{"formula": "TiTa2Ru6Al3", "sg": "P-3m1", "xc": "r²SCAN", "DOS near EF (about ±0.4 eV) [states/eV per atom]": 0.492}
{"formula": "Mg15Sb", "sg": "P-6m2", "case": "neutral Mg vacancy (VMg) (site 5 of 5), 48-atom cell", "xc": "r²SCAN", "DOS near EF (about ±0.4 eV) [states/eV per atom]": 0.374}
{"formula": "Hf6PdIn2", "sg": "P-62m", "case": "Cd substituting for In, 1 in 6", "xc": "HSE", "substitution energy E_sub [eV]": 0.87}
{"formula": "Nb4Co5Sb5", "sg": "I-4", "case": "neutral Co-on-Sb antisite (9-fold site), 28-atom cell", "xc": "r2SCAN+rVV10", "theoretical maximum gap around the Fermi energy [eV]": 0.292, "theoretical highest occupied to lowest unoccupied eigenvalue gap [eV]": 0.178}